Within DFT-PBEsol, monoclinic TeSe$_3$O$_8$ [C2, monoclinic] is found to have a static relative permittivity of 42.2. orthorhombic Zn$_4$CdSe$_3$Te$_2$ [Imm2, orthorhombic] was studied in DFT-PBEsol (remark: doubtful), where its static relative permittivity equals 11.6. Within DFT-r2SCAN, monoclinic Al$_2$Ga$_4$As$_3$P$_3$ [C2, monoclinic] is found to have a static relative permittivity of 11.5. cubic CoCaNaH$_6$ [F-43m, cubic] was studied in DFT-PBEsol, where its static relative permittivity equals 9.1. Within DFT-PBEsol, Cs2NH5 [Cm] is found to have a static relative permittivity of 6.8. Within DFT-PBEsol, monoclinic SnSeO$_5$ [C2/c, monoclinic] is found to have a static relative permittivity of 9.4. Within DFT-PBEsol, rhombohedral ScKSeTe [R3m, rhombohedral] is found to have a static relative permittivity of 16.4. monoclinic NbTa$_2$SbO$_{10}$ [Pm, monoclinic] was studied in DFT-PBEsol, where its static relative permittivity equals 13.0. monoclinic BiCaSbO$_4$ [Cm, monoclinic] was studied in DFT-PBEsol, where its static relative permittivity equals 30.6. Within DFT-PBEsol, Ca3Sn2PbHg3O6Cl6 [Cm] is found to have a static relative permittivity of 15.2. tetragonal Al$_2$InP$_2$Sb [I-4m2, tetragonal] was studied in DFT-PBEsol (remark: doubtful), where its static relative permittivity equals 12.9. Mg2Zn2S3Se [Amm2] was studied in DFT-PBEsol, where its static relative permittivity equals 8.1.